Computed values

r2SCAN meta-GGA run on hafnon (HfSiO₄), O monovacancy neighboring P at the Si position, q = +1 (remark: such values missed their lab check, which had only other elements; the frozen core may make Hf's shifts 10 to 20% too large) finished: initial-state Hf 4f core-level shift ΔE_B with respect to the perfect crystal for the atom at 2.6 Å from the defect centre = 0.42 eV, initial-state Hf 4f core-level shift ΔE_B with respect to the perfect crystal for the atom at 2.8 Å from the defect centre = 0.59 eV, initial-state Hf 4f core-level shift ΔE_B with respect to the perfect crystal for the atom at 3.6 Å from the defect centre = 0.30 eV
r2SCAN meta-GGA run on baddeleyite-type HfO₂, O monovacancy neighboring Nb at the Hf position, +1 charge state, on the oxygen site with 4 hafnium neighbors between 2.14 and 2.25 Å (remark: such values missed their lab check, which had only other elements; the frozen core may make Hf's shifts 10 to 20% too large) finished: Hf 4f binding energy shift from the defect-free crystal in the initial-state approximation, for one atom 2.7 Å from the defect centre (lower value of 2 site types at this distance) = -0.01 eV, Hf 4f BE shift vs. defect-free bulk in the initial-state approximation (single atom 2.7 Å from the defect centre, higher-valued of 2 environments at this distance) = 0.13 eV, initial-state Hf 4f core-level shift ΔE_B with respect to the perfect crystal for the atom at 2.8 Å from the defect centre = 0.09 eV, initial-state Hf 4f core-level shift ΔE_B with respect to the perfect crystal for the atom at 3.7 Å from the defect centre = 0.31 eV, initial-state Hf 4f core-level shift ΔE_B with respect to the perfect crystal for the atom at 3.8 Å from the defect centre = 0.21 eV
r2SCAN meta-GGA run on HfZrO₄ (Pc, #7), O monovacancy neighboring La at the Zr position, polar orthorhombic phase, alternating Hf/Zr (001) layers, charge state +1, O site coordinated by 2 Zr (2.04–2.16 Å) and 1 Hf (2.13 Å) (remark: such values missed their lab check, which had only other elements; the frozen core may make Hf's shifts 10 to 20% too large) finished: initial-state Hf 4f core-level shift ΔE_B with respect to the perfect crystal for the atom at 3.0 Å from the defect centre = 0.18 eV, initial-state Hf 4f core-level shift ΔE_B with respect to the perfect crystal for the atom at 5.3 Å from the defect centre = 0.37 eV